Cu at the coincidence interface of Al(111) with Al2-terminated α-Al2O3(0001), one solute atom per 0.83 nm², matched at 3:1 surface cells, rotated by 30°, Al2O3 strained by 2.8% and 2.8% by DFT (PBEsol) (remark: not checked against measurements; an idealized interface, with no sites tried inside the Al2O3; the interface's composition is only metastable) => segregation energy from a substitutional site in bulk Al (negative if bound) (most stable site) -0.10 eV
clean (111) facet of Cu, bis(ethylcyclopentadienyl)ruthenium adsorbed on a full inhibitor layer of pyridine (bound by pyridine → C5H4N* + ½ H2; 4.7 per nm²), less one molecule per cell,, 1.48 nm² cell by r²SCAN+rVV10 (remark: not checked against measurements) => molecular adsorption energy (negative if bound) -0.90 eV
ScOsB2 (Pnma, no. 62), r2SCAN structure, axes b < a < c by r²SCAN with spin–orbit coupling => product ρλ of resistivity and mean free path (constant mean free path, along a) 39.0 ×10⁻¹⁶ Ω m², product ρλ of resistivity and mean free path (constant mean free path, along b) 38.5 ×10⁻¹⁶ Ω m², product ρλ of resistivity and mean free path (constant mean free path, along c) 44.0 ×10⁻¹⁶ Ω m², product ρλ of resistivity and mean free path (constant mean free path, from the conductivity's mean over directions) 40.3 ×10⁻¹⁶ Ω m²
w-GaN:Yb with Yb at 16.7% of cation sites, stress-free, one quasi-random Ga40Yb8N48 cell, lowest unconstrained path found for polarization reversal in 48 formula units by DFT-LDA (remark: not checked against measurements) => switching barrier 97.6 meV per formula unit